HSE06 on r²SCAN geometries gives ZnO (P63mc) with Nb on 6.25% of the Zn sites (2.6×10²¹ cm⁻³) (periodic array of neutral dopants, at the undoped r2SCAN lattice, no spin-orbit coupling) (remark: this method missed its lab check) a calculated energy gap change of the dopant-free host with an equal number of excess electrons in a homogeneous neutralizing background of -0.273 eV, an upward shift of the absorption onset energy (pristine host, same electron density, uniform neutralising background) of 1.819 eV, an optical mass m_opt with the donors replaced by host atoms and jellium at the same free-electron count of 0.531 m_e and an unscreened plasma energy ħω_p of the undoped host at the same electron density in jellium of 2.62 eV.
r2SCAN gives InAs (F-43m) with 6.25% of the In atoms replaced by Sn (1.1×10²¹ cm⁻³) (ordered neutral dopants, r2SCAN+rVV10 lattice parameters of the pristine host, spin-orbit coupling neglected) (remark: the same calculation in HSE06 missed its lab check) a calculated energy gap change of the dopant-free host with an equal number of excess electrons in a homogeneous neutralizing background of -0.015 eV.
r2SCAN gives SnO2 (P42/mnm) with H on 1.04% of the O sites (5.7×10²⁰ cm⁻³) (periodic array of neutral dopants, at the undoped r2SCAN lattice, no spin-orbit coupling) (remark: the same calculation in HSE06 missed its lab check) a calculated energy gap change of the dopant-free host with an equal number of excess electrons in a homogeneous neutralizing background of -0.003 eV, an upward shift of the absorption onset energy (pristine host, same electron density, uniform neutralising background) of 1.026 eV, an optical mass m_opt with the donors replaced by host atoms and jellium at the same free-electron count of 0.344 m_e and an unscreened plasma energy ħω_p of the undoped host at the same electron density in jellium of 1.52 eV.
TASK on r²SCAN+rVV10 geometries predicts that V-doped 2H-WSe2 (P63/mmc) with 2% of W sites substituted (3.2×10²⁰ cm⁻³) (bulk layered material, ordered neutral dopants, lattice constants fixed at pristine r2SCAN+rVV10 values, SOC neglected) (remark: the same calculation in HSE06 missed its lab check) has a calculated band gap change of the undoped host at the same hole concentration in a jellium background of 0.002 eV.
r2SCAN gives Si (Fd-3m) with Sb on 0.781% of the Si sites (3.9×10²⁰ cm⁻³) (periodic array of neutral dopants, at the undoped r2SCAN lattice, no spin-orbit coupling) (remark: the same calculation in HSE06 missed its lab check) a calculated energy gap change of the dopant-free host with an equal number of excess electrons in a homogeneous neutralizing background of -0.004 eV, an optical mass m_opt with the donors replaced by host atoms and jellium at the same free-electron count of 0.337 m_e and an unscreened plasma energy ħω_p of the undoped host at the same electron density in jellium of 1.26 eV.
LAK on r²SCAN geometries predicts that Si3Ge (P-4m2) with As on 3.12% of the Ge sites (3.8×10²⁰ cm⁻³) (ordered alloy, periodic array of neutral dopants, at the undoped r2SCAN lattice, no spin-orbit coupling) (remark: the same calculation in HSE06 missed its lab check) has a calculated energy gap change of the dopant-free host with an equal number of excess electrons in a homogeneous neutralizing background of 0.003 eV.
r2SCAN gives InGaZnO4 (R3m) with Hf on 6.25% of the In sites (7.7×10²⁰ cm⁻³) (crystal with Ga and Zn in separate layers, periodic array of neutral dopants, at the undoped r2SCAN lattice, site symmetry 3m, no spin-orbit coupling) (remark: the same calculation in HSE06 missed its lab check; another form is close in energy, and other methods may prefer it) a calculated energy gap change of the dopant-free host with an equal number of excess electrons in a homogeneous neutralizing background of -0.001 eV, an upward shift of the absorption onset energy (pristine host, same electron density, uniform neutralising background) of 1.007 eV, an optical mass m_opt with the donors replaced by host atoms and jellium at the same free-electron count of 0.390 m_e and an unscreened plasma energy ħω_p of the undoped host at the same electron density in jellium of 1.65 eV.
LAK on r²SCAN geometries predicts that tin-doped GaAs (F-43m) with a dopant concentration of 6.9×10²⁰ atoms/cm³ (3.12% of the gallium replaced) (neutral dopants in a periodic supercell, undoped r2SCAN lattice parameters, without SOC) (remark: the same calculation in HSE06 missed its lab check) has a calculated energy gap change of the dopant-free host with an equal number of excess electrons in a homogeneous neutralizing background of -0.007 eV.